Calculated properties

When C12H16F6N2O4V2 [P-1, #2] is calculated with r2SCAN+rVV10, the modulus of rigidity is 10.9 GPa, the Young's modulus is 29.5 GPa, the Poisson's ratio is 0.35, the density is 2.02 g/cm^3, the bulk modulus is 27.7 GPa and the universal elastic anisotropy (AU) is 12.
When Zr2V3Ni [R-3m, #166] is calculated with r2SCAN, the modulus of rigidity is 48.3 GPa, the Young's modulus is 129 GPa, the Poisson's ratio is 0.34, the density is 6.85 g/cm^3, the bulk modulus is 131 GPa and the universal elastic anisotropy (AU) is 0.19.
We ran r2SCAN+rVV10 on C9H10ClNO2 [P-1, #2] and found that its modulus of rigidity is 5.3 GPa, its Young's modulus is 14.2 GPa, its Poisson's ratio is 0.35, its density is 1.52 g/cm^3, its bulk modulus is 13.2 GPa and its universal elastic anisotropy (AU) is 6.1.
We ran r2SCAN on Ba(SCN)Cl [P2_1/m, #11] and found that its modulus of rigidity is 13.6 GPa, its Young's modulus is 35.4 GPa, its Poisson's ratio is 0.30, its density is 3.26 g/cm^3, its bulk modulus is 27.6 GPa and its universal elastic anisotropy (AU) is 0.96.
We ran r2SCAN+rVV10 on C4H12CuN10O2 [P2_1/c, #14] and found that its modulus of rigidity is 10.5 GPa, its Young's modulus is 27.0 GPa, its Poisson's ratio is 0.29, its density is 1.93 g/cm^3, its bulk modulus is 18.2 GPa and its universal elastic anisotropy (AU) is 2.0.
Experimentally, Rb2ZrCl6 (Fm-3m) has a density of 2.94 g/cm³ (298 K). We ran r2SCAN+rVV10 on vacancy-ordered double perovskite Rb2ZrCl6 [Fm-3m] and found that its modulus of rigidity is 9.6 GPa, its Young's modulus is 24.4 GPa, its Poisson's ratio is 0.28, its density is 3.10 g/cm^3, its bulk modulus is 18.1 GPa and its universal elastic anisotropy (AU) is 0.47.
We ran r2SCAN on Ca2RhC2 [P-3m1, #164] and found that its modulus of rigidity is 29.7 GPa, its Young's modulus is 79.0 GPa, its Poisson's ratio is 0.33, its density is 3.77 g/cm^3, its bulk modulus is 68.2 GPa and its universal elastic anisotropy (AU) is 6.8.
When BaAsO3 [P1, #1] is calculated with r2SCAN, the modulus of rigidity is 15.6 GPa, the Young's modulus is 39.4 GPa, the Poisson's ratio is 0.26, the density is 4.67 g/cm^3, the bulk modulus is 22.9 GPa and the universal elastic anisotropy (AU) is 4.0.